Calculated properties

compound & case & method & remark & result \\
\hline
dangling bond of N3≡Ga• type near the SiO$_{2}$ interface with both polar faces of GaN & 0.7 Å into the GaN from interface 1, the Ga face, (0001), of GaN against SiO2, total charge 0, reaction: among the atoms of Ga-F + H2O, a step that breaks Ga-F, Ga-O and Ga-O and forms Ga-O, Ga-O and Ga-F & r²SCAN+rVV10 & one path at one site in one model; a more direct path may be much lower; not checked against measurements & forward reaction barrier 0.18 eV; reverse reaction barrier 1.63 eV \\
an O vacancy near the interface of amorphous Al2O3 on SnO(001) & 2.7 Å into the amorphous Al2O3 from interface 1, total charge 0, reaction: the O vacancy + H2 → 2 H on its cations & HISS & one path at one site in one model; not checked against measurements & forward reaction barrier 0.50 eV \\
V_O near the SiO$_{2}$/Si(001) interface, model 3 & 5.7 Å into the amorphous SiO2 from interface 1, total charge 0, reaction: Si-Si + H2O → Si-OH + H-Si & RPBE & one path at one site in one model; not checked against measurements & forward reaction barrier 1.91 eV; reverse reaction barrier 2.89 eV; reaction energy -0.97 eV \\
unsaturated bond on a Si atom bonded to three O atoms, close to the interface of SiO$_{2}$ on Si$_{0.75}$Ge$_{0.25}$(110) strained to match Si & 4.3 Å into the amorphous SiO2 from interface 2, total charge 0, reaction: Si-F + H2O → Si-OH + HF & HSE06 hybrid DFT & one path at one site in one model; not checked against measurements & forward reaction barrier 1.26 eV; reverse reaction barrier 0.76 eV; reaction energy 0.50 eV \\
O vacancy near the interface of amorphous Al$_{2}$O$_{3}$ on monolayer WSe$_{2}$ & 2.1 Å into the amorphous Al2O3 from interface 1, total charge +1, reaction: H in the O vacancy → the vacancy + H on a nearby anion & HISS & one path at one site in one model; may include a change elsewhere in the stack; the reactants have a lower arrangement; not checked against measurements & forward reaction barrier 2.59 eV; reaction energy 2.54 eV \\
an O vacancy near the interface of HfO2 on Ge(001) & 2.4 Å into the amorphous HfO2 from interface 1, the upper (001) face of Ge against HfO2, total charge +1, reaction: H in the O vacancy → the vacancy + H on a nearby anion & r2SCAN meta-GGA & one path at one site in one model; more than one step, with one saddle converged; not checked against measurements & forward reaction barrier 2.12 eV; reverse reaction barrier 2.65 eV \\
N dangling bond (backed by two Si) near the interface of Si3N4 on GaN(1-100) & 3.4 Å into the amorphous Si3N4 from interface 2, total charge 0, reaction: N• + H2 → N-H + H & LC-ωPBE & one path at one site in one model; the released atom ends up bonded, not free; more than one step, with one saddle converged; not checked against measurements & forward reaction barrier 0.23 eV \\
•Si≡C3 defect near the SiO$_{2}$/4H-SiC(11-20) interface & 0.8 Å into the 4H-SiC from interface 1, total charge 0, reaction: Si-H + H′2 → Si-H′ + HH′ & r2SCAN meta-GGA & one path at one site in one model; an end point may not be fully relaxed; the same calculation in HSE06 missed its lab check & forward reaction barrier 2.66 eV \\
a regular Si-O bond near the interface of monoclinic HfO2(001) on amorphous SiO2 & 0.6 Å into the amorphous SiO2 from interface 1, total charge 0, reaction: Si-O + NH3 → Si-NH2 + H-O & HISS & one path at one site in one model; the bonds that change differ from those named; not checked against measurements & forward reaction barrier 1.82 eV; reverse reaction barrier 1.42 eV; reaction energy 0.40 eV \\
regular Si-O bond near the interface of SiO2 on relaxed Si0.25Ge0.75(001) & 2.1 Å into the amorphous SiO2 from interface 1, total charge 0, reaction: among the atoms of Si-O + H2, a step that breaks Si-O and H-H and forms Si-H and O-H & r²SCAN+rVV10 & one path at one site in one model; a more direct path may be much lower; not checked against measurements & forward reaction barrier 3.06 eV; reverse reaction barrier 1.15 eV \\
dangling bond of Si3≡Si• type near the Si(001)/HfSiO$_{4}$ interface & 0.5 Å into the Si from interface 2, the lower (001) face of Si against HfSiO4, total charge 0, reaction: Si• + HF → Si-F + H & r²SCAN+rVV10 & one path at one site in one model; the released atom ends up bonded, not free; not checked against measurements & forward reaction barrier 1.43 eV; reverse reaction barrier 1.69 eV; reaction energy -0.25 eV \\
a regular Si-O bond near the interface of SiO2 on the polar faces of Al0.25Ga0.75N & 1.6 Å into the amorphous SiO2 from interface 1, the metal face, (0001), of Al0.25Ga0.75N against SiO2, total charge 0, reaction: Si-O + HF → Si-F + H-O & r2SCAN meta-GGA & one path at one site in one model; may include a change elsewhere in the stack; not checked against measurements & forward reaction barrier 1.61 eV; reverse reaction barrier 2.76 eV; reaction energy -1.14 eV \\
•N=Si2 center near the interface of Si$_{3}$N$_{4}$ on Si(001) & 3.0 Å into the amorphous Si3N4 from interface 1, total charge 0, reaction: N-H + H′2 → N-H′ + HH′ & RPBE & one path at one site in one model; not checked against measurements & forward reaction barrier 2.01 eV \\
Ga dangling bond with two As and one O back-bond near the Al$_{2}$O$_{3}$/cation-terminated In$_{0.5}$Ga$_{0.5}$As(001) interface & 0.5 Å into the In0.5Ga0.5As from interface 2, the lower cation-terminated (001) face of In0.5Ga0.5As against Al2O3, total charge 0, reaction: among the atoms of Ga-H + H′2, a step that breaks In-H and H-H and forms Ga-H, In-O and H-H & r2SCAN meta-GGA & one path at one site in one model; a more direct path may be much lower; the reactants have a lower arrangement; not checked against measurements & forward reaction barrier 0.22 eV \\
a-Hf$_{0.5}$Zr$_{0.5}$O$_{2}$/a-SiO$_{2}$ interface with a nearby oxygen vacancy & 0.3 Å into the amorphous Hf0.5Zr0.5O2 from interface 1, total charge 0, reaction: the O vacancy + H2 → 2 H on its cations & HSE06 hybrid DFT & one path at one site in one model; the H2 is bound to the site; the reactants have a lower arrangement; not checked against measurements & forward reaction barrier 0.15 eV; reaction energy -1.14 eV \\
Ge dangling bond backed by two Si and one Ge near the interface of SiO$_{2}$ on relaxed Si$_{0.5}$Ge$_{0.5}$(001) & 1.4 Å into the Si0.5Ge0.5 from interface 1, total charge 0, reaction: Ge• + HF → Ge-F + H & r2SCAN meta-GGA & one path at one site in one model; the released atom ends up bonded, not free; not checked against measurements & forward reaction barrier 1.71 eV; reverse reaction barrier 1.20 eV; reaction energy 0.51 eV \\